Within DFT (r2SCAN), the (11-20) surface of Al5As3Sb2 (space group R3m) (6.2 Å film) is found to have an electron affinity of 4.91 eV.
orthorhombic GeO₂(100) surface (space group Pnma, no. 62) (thickness t = 9.7 Å) was studied in DFT (r2SCAN), where its electron affinity equals 4.08 eV.
Within DFT (r2SCAN), a neutral Se monovacancy (next to 3 Al) in a sheet of AlInSe₃ (45-atom supercell) (remark: doubtful) is found to have an electron affinity of 5.78 eV.
tetragonal Fr₂AsOF₅(100) surface (space group I4mm, no. 107) (thickness t = 9.5 Å) was studied in DFT-PBEsol (remark: doubtful: the cell isn't fully relaxed), where its electron affinity equals 2.77 eV.
hexagonal ZnCsAs(11-20) surface (space group P-6m2, no. 187) (thickness t = 10.6 Å) was studied in r²SCAN+SOC, where its electron affinity equals 2.02 eV.
The (110) surface of BiNbO4 (space group Cmc21) (7.6 Å film) was studied in DFT (LDA), where its electron affinity equals 4.70 eV.
Within HSE12s, monoclinic GaInTe₃(010) surface (space group Cc, no. 9) (thickness t = 19.2 Å) is found to have an electron affinity of 4.16 eV.
tetragonal Al₂CaSe₄(100) surface (space group I422, no. 97) (thickness t = 11.2 Å) was studied in DFT-PBEsol, where its electron affinity equals 3.37 eV.